First-principles data

## amorphous In-Ga oxide (In:Ga = 1:5), O atom (bonded to 1 In and 2 Ga at 1.81 to 2.28 Å), defect-free, quenched sample 3
LAK on r²SCAN geometries results
remark: such values missed their lab check; a learned potential made the glass; the sign means little, as η is near 1
¹⁷O quadrupolar coupling constant C_Q: 5.08 MHz

## amorphous oxide of In and Ga in the atomic ratio 1:1, O atom (bonded to 1 In and 2 Ga; 3.69 Å from the defect) at interstitial H (charge -1; as a hydroxyl; nearest metals Ga at 2.6 Å, In at 2.7 Å, In at 2.9 Å, In at 2.9 Å and Ga at 2.9 Å)
HSE06 on r²SCAN geometries results
remark: such values missed their lab check; a learned potential made the glass; metals trap two of the electrons, and in HSE06 such forms are almost never as stable as charge +1
¹⁷O quadrupolar coupling constant C_Q: 6.62 MHz

## amorphous InGaZnO4 of low density (5.24 g/cm³), O atom (bonded to 1 In, 1 Ga and 1 Zn; 2.84 Å from the defect) at an O vacancy with one H 2.5 Å away (charge -1; as H on metal; the missing O was bonded to 1 In and 2 Zn; the metals nearest to the vacant site are Zn at 1.2 Å, In at 1.9 Å, Zn at 2.8 Å, Ga at 3.1 Å and Ga at 3.4 Å)
LAK on r²SCAN geometries results
remark: such values missed their lab check; a learned potential made the glass; metals trap two of the electrons, and in HSE06 such forms are almost never as stable as charge +1
¹⁷O quadrupolar coupling constant C_Q: 4.50 MHz

## amorphous oxide of Ga and Zn in the atomic ratio 2:1, O atom (neighbours Ga at 1.84 Å (which has 4 O), Ga at 1.88 Å (4 O), Ga at 1.92 Å (5 O); 1.85 Å from the defect) at an O vacancy (charge +2; the missing O was bonded to 2 Ga and 1 Zn; nearest metals Ga at 1.9 Å, Ga at 2.2 Å, Zn at 2.5 Å, Ga at 3.4 Å and Ga at 3.5 Å)
LAK on r²SCAN geometries results
remark: such values missed their lab check; a learned potential made the glass
¹⁷O quadrupolar coupling constant C_Q: 4.89 MHz
asymmetry η<sub>Q</sub> of the quadrupole coupling tensor: 0.52

## amorphous In-Ga-Zn oxide (In:Ga:Zn = 1:4:1), O atom (bonded to 2 In, 1 Ga and 1 Zn; 2.52 Å from the defect) at an O vacancy holding one H (charge -1; as H on metal; the missing O was bonded to 1 In and 2 Ga; nearest metals In at 1.7 Å, Ga at 1.9 Å, Ga at 1.9 Å, Ga at 3.2 Å and Ga at 3.6 Å)
HSE06 on r²SCAN geometries results
remark: such values missed their lab check; a learned potential made the glass; metals trap two of the electrons, and in HSE06 such forms are almost never as stable as charge +1
¹⁷O quadrupolar coupling constant C_Q: -2.93 MHz

## In<sub>2</sub>O<sub>3</sub> in the amorphous state, O atom (bonded to 3 In; 3.10 Å from the defect) at an O vacancy with one H 2.1 Å away (charge -1; as H on metal; the missing O was bonded to 3 In; the metals nearest to the vacant site are In at 1.6 Å, In at 1.8 Å, In at 2.1 Å, In at 3.6 Å and In at 3.8 Å)
LAK on r²SCAN geometries results
remark: such values missed their lab check; a learned potential made the glass; it may ionize in a larger cell; metals trap two of the electrons, and in HSE06 such forms are almost never as stable as charge +1
¹⁷O quadrupolar coupling constant C_Q: 4.48 MHz

## amorphous In-Ga-Zn oxide (In:Ga:Zn = 3:1:1), O atom (bonded to 2 In and 2 Zn; 2.52 Å from the defect) at an O vacancy with one H 2.2 Å away (charge -1; as H on metal; the missing O was bonded to 2 In and 1 Zn; the metals nearest to the vacant site are In at 1.6 Å, Zn at 1.7 Å, In at 2.4 Å, Ga at 3.3 Å and In at 3.5 Å)
LAK on r²SCAN geometries results
remark: such values missed their lab check; a learned potential made the glass; it may ionize in a larger cell; metals trap two of the electrons, and in HSE06 such forms are almost never as stable as charge +1
¹⁷O quadrupolar coupling constant C_Q: -1.71 MHz

## amorphous oxide of Ga and Zn in the atomic ratio 1:1, O atom (bonded to 3 Ga; 3.62 Å from the defect) at interstitial H (charge +1; as a hydroxyl; nearest metals Ga at 2.4 Å, Zn at 2.4 Å, Ga at 3.0 Å, Zn at 3.1 Å and Zn at 3.5 Å)
HSE06 on r²SCAN geometries results
remark: such values missed their lab check; a learned potential made the glass
¹⁷O quadrupolar coupling constant C_Q: 4.36 MHz

## amorphous oxide of In and Ga in the atomic ratio 2:1, O atom (bonded to 3 In and 1 Ga; to 2 In and 1 Ga without the defect; 3.46 Å from the defect) at an O vacancy (charge +2; the missing O was bonded to 4 In; nearest metals In at 2.3 Å, In at 2.4 Å, In at 2.5 Å, In at 2.8 Å and In at 3.0 Å)
HSE06 on r²SCAN geometries results
remark: such values missed their lab check; a learned potential made the glass; the sign means little, as η is near 1
¹⁷O quadrupolar coupling constant C_Q: 3.22 MHz

## amorphous 3:2:1 indium-gallium-zinc oxide, O atom (bonded to 2 Ga and 1 Zn; 3.69 Å from the defect) at an O vacancy holding one H (charge -1; as H on metal; the missing O was bonded to 1 In, 1 Ga and 2 Zn; nearest metals Ga at 1.8 Å, Zn at 2.1 Å, In at 2.4 Å, Zn at 2.7 Å and Ga at 3.2 Å)
HSE06 on r²SCAN geometries results
remark: such values missed their lab check; a learned potential made the glass; it may ionize in a larger cell; metals trap two of the electrons, and in HSE06 such forms are almost never as stable as charge +1
¹⁷O quadrupolar coupling constant C_Q: 5.63 MHz

## amorphous 1:2:1 indium-gallium-zinc oxide, O atom (bonded to 1 In and 2 Ga at 1.83 to 2.21 Å), defect-free, quenched sample 5
r²SCAN with semicore states results
remark: such values missed their lab check; a learned potential made the glass
¹⁷O quadrupolar coupling constant C_Q: 4.50 MHz

## amorphous oxide of Ga and Zn in the atomic ratio 1:2, O atom (bonded to 1 Ga and 3 Zn; 3.89 Å from the defect) at an O vacancy (charge +2; the missing O was bonded to 1 Ga and 3 Zn; nearest metals Zn at 2.5 Å, Zn at 2.7 Å, Zn at 2.8 Å, Zn at 2.9 Å and Ga at 3.0 Å)
HSE06 on r²SCAN geometries results
remark: such values missed their lab check; a learned potential made the glass; includes a lasting rearrangement of the glass
¹⁷O quadrupolar coupling constant C_Q: -3.67 MHz

## amorphous Ga-Zn oxide (Ga:Zn = 1:5), O atom (bonded to 4 Zn at 1.91 to 2.49 Å), defect-free, quenched sample 7
r²SCAN with semicore states results
remark: such values missed their lab check; a learned potential made the glass
¹⁷O quadrupolar coupling constant C_Q: -4.38 MHz

## amorphous oxide of In and Zn in the atomic ratio 1:5, O atom (bonded to 4 Zn; 2.70 Å from the defect) at an O vacancy holding one H (charge -1; as H on metal; the missing O was bonded to 2 In and 1 Zn; nearest metals In at 1.7 Å, Zn at 1.8 Å, In at 2.6 Å, Zn at 2.8 Å and In at 3.0 Å)
LAK on r²SCAN geometries results
remark: such values missed their lab check; a learned potential made the glass; it may ionize in a larger cell; metals trap two of the electrons, and in HSE06 such forms are almost never as stable as charge +1; the sign means little, as η is near 1
¹⁷O quadrupolar coupling constant C_Q: -1.82 MHz

## Ga<sub>2</sub>O<sub>3</sub> in the amorphous state, O atom (bonded to 3 Ga; 2.64 Å from the defect) at interstitial H (charge -1; as H on metal; nearest metals Ga at 1.6 Å, Ga at 2.5 Å, Ga at 3.0 Å, Ga at 3.2 Å and Ga at 3.3 Å)
HSE06 on r²SCAN geometries results
remark: such values missed their lab check; a learned potential made the glass; usually not the lowest form at this charge; includes a lasting rearrangement of the glass
¹⁷O quadrupolar coupling constant C_Q: 5.12 MHz

## amorphous oxide of In and Ga in the atomic ratio 1:2, O atom (bonded to 2 In and 1 Ga; 2.71 Å from the defect) at an O vacancy holding one H (charge -1; as H on metal; the missing O was bonded to 3 In and 1 Ga; nearest metals Ga at 1.8 Å, In at 2.2 Å, In at 2.4 Å, In at 2.7 Å and Ga at 2.8 Å)
LAK on r²SCAN geometries results
remark: such values missed their lab check; a learned potential made the glass; metals trap two of the electrons, and in HSE06 such forms are almost never as stable as charge +1; includes a lasting rearrangement of the glass
¹⁷O quadrupolar coupling constant C_Q: 4.84 MHz

## amorphous oxide of Ga and Zn in the atomic ratio 5:1, O atom (bonded to 3 Ga; 3.15 Å from the defect) at interstitial H (charge +1; as a hydroxyl; nearest metals Ga at 2.3 Å, Ga at 2.4 Å, Ga at 2.7 Å, Ga at 2.9 Å and Ga at 3.0 Å)
HSE06 on r²SCAN geometries results
remark: such values missed their lab check; a learned potential made the glass
¹⁷O quadrupolar coupling constant C_Q: 5.33 MHz

## amorphous oxide of In and Zn in the atomic ratio 2:1, O atom (bonded to 1 In and 3 Zn at 1.94 to 2.30 Å), defect-free, quenched sample 5
r²SCAN with semicore states results
remark: such values missed their lab check; a learned potential made the glass
¹⁷O quadrupolar coupling constant C_Q: -2.04 MHz

## amorphous 1:3:6 indium-gallium-zinc oxide, O atom (bonded to 2 Ga and 1 Zn; 3.02 Å from the defect) at an O vacancy holding one H (charge +1; as H on metal; the missing O was bonded to 4 Zn; nearest metals Zn at 2.0 Å, Zn at 2.0 Å, Zn at 2.9 Å, Zn at 2.9 Å and Zn at 3.3 Å)
LAK on r²SCAN geometries results
remark: such values missed their lab check; a learned potential made the glass; the sign means little, as η is near 1
¹⁷O quadrupolar coupling constant C_Q: 4.76 MHz

## amorphous 1:3:2 indium-gallium-zinc oxide, O atom (bonded to 1 In, 1 Ga and 1 Zn; to 1 In, 1 Ga and 2 Zn without the defect; 2.94 Å from the defect) at an O vacancy holding one H (charge -1; as H on metal; the missing O was bonded to 2 Ga and 1 Zn; nearest metals Ga at 1.6 Å, Zn at 1.7 Å, Ga at 1.9 Å, Ga at 2.9 Å and Zn at 3.4 Å)
r²SCAN results
remark: such values missed their lab check; a learned potential made the glass; it may ionize in a larger cell; metals trap two of the electrons, and in HSE06 such forms are almost never as stable as charge +1
¹⁷O quadrupolar coupling constant C_Q: 5.62 MHz
asymmetry η<sub>Q</sub> of the quadrupole coupling tensor: 0.47

## amorphous 10:1:1 indium-gallium-zinc oxide, O atom (bonded to 2 In and 1 Ga; 2.64 Å from the defect) at interstitial H (charge -1; as H on metal; nearest metals Ga at 1.6 Å, In at 2.9 Å, In at 3.1 Å, Zn at 3.2 Å and In at 3.3 Å)
HSE06 on r²SCAN geometries results
remark: such values missed their lab check; a learned potential made the glass; the structure isn't a minimum in HSE06; usually not the lowest form at this charge
¹⁷O quadrupolar coupling constant C_Q: 3.37 MHz

## amorphous 2:3:1 indium-gallium-zinc oxide, O atom (neighbours Ga at 1.87 Å (which has 4 O), Ga at 1.88 Å (4 O), In at 2.09 Å (4 O); 3.1 Å from the defect) at an O vacancy holding one H (charge +1; as H on metal; the missing O was bonded to 2 In and 2 Ga; nearest metals Ga at 1.9 Å, Ga at 2.4 Å, In at 2.4 Å, In at 2.8 Å and In at 3.4 Å)
LAK on r²SCAN geometries results
remark: such values missed their lab check; a learned potential made the glass
¹⁷O quadrupolar coupling constant C_Q: 5.49 MHz
asymmetry η<sub>Q</sub> of the quadrupole coupling tensor: 0.26

## amorphous oxide of In and Zn in the atomic ratio 1:1, O atom (bonded to 3 In and 1 Zn; 3.29 Å from the defect) at interstitial H (charge +1; as a hydroxyl; nearest metals Zn at 2.5 Å, Zn at 2.5 Å, In at 2.6 Å, Zn at 2.9 Å and Zn at 2.9 Å)
r²SCAN results
remark: such values missed their lab check; a learned potential made the glass
¹⁷O quadrupolar coupling constant C_Q: 2.11 MHz
asymmetry η<sub>Q</sub> of the quadrupole coupling tensor: 0.75

## amorphous 4:1:1 indium-gallium-zinc oxide, O atom (bonded to 2 In and 1 Ga at 1.84 to 2.16 Å), defect-free, quenched sample 5
LAK on r²SCAN geometries results
remark: such values missed their lab check; a learned potential made the glass
¹⁷O quadrupolar coupling constant C_Q: 3.42 MHz